Calculated properties

the gas-phase abstraction WH2Cp2 + CH3 → WHCp2 + CH4 was studied in PW6B95-D3(BJ)//ωB97X-D3(BJ) (remark: the same calculation in ωB97M-V missed its lab check on transition metals' reaction enthalpies; strong spin-orbit coupling is left out), where its reaction enthalpy at 298 K equals -134.0 kJ/mol.
the gas-phase reaction Si(CH3)3(OC(CH3)(CHC(CH3)(O))) → Hacac + Si(CH2)(CH3)2 (Hacac: acetylacetone (enol)) was studied in ωB97M(2)//PBE0-D3(BJ) (remark: not checked against measurements), where its reaction enthalpy at 298 K equals 270.0 kJ/mol.